- amorphous HfO2 with 6.7 OH per nm², reaction O-H* + HfCp(OMe)3 → O-Hf(C5H5)(OMe)2* + MeOH (HfCp(OMe)3 = (cyclopentadienyl)trimethoxohafnium) at a full inhibitor layer of butanethiol (bound by BuSH + OH* → C4H9S* + H2O; 3.3 per nm²), 1.19 nm² cell, gas at 10 Pa: transition-state theory on rev-vdW-DF2//r2SCAN+rVV10 (remark: not checked against measurements; a surface atom is drawn up, over an unknown barrier; an unconfirmed saddle; one patch of a glass that a learned potential made; with estimated vibrations) lg(r_net / s⁻¹) per site, competing pathways excluded, T = 150 °C -12.4, lg(r_net / s⁻¹) per site, competing pathways excluded, T = 250 °C -11.2, lg(r_net / s⁻¹) per site, competing pathways excluded, T = 350 °C -10.5